Calculated properties

* In4AlP5 (space group Imm2): PET-OMAD-S (machine-learned potential) formation energy per atom -0.27 eV atom⁻¹
* ScPtPdZn (space group I-4m2, no. 119): MACE-MPA-0 (machine-learned potential) formation energy per atom -0.90 eV atom⁻¹
* Sc2GaN3 (space group Immm), +1.2% biaxial strain in the (001) plane: CHGNet 0.3.0 (machine-learned potential) volume per atom 11.1 Å3/atom
* CdTiBr6 (space group R-3): HSE06 hybrid DFT calculated min. direct gap 2.326 eV, hole eff. mass (directional harmonic avg.) 0.948 m₀, Voigt–Reuss–Hill shear modulus 12.44 GPa, Young's modulus (Voigt–Reuss–Hill average) 31.24 GPa, single-crystal elastic constant C11 33.77 GPa, single-crystal elastic constant C12 9.54 GPa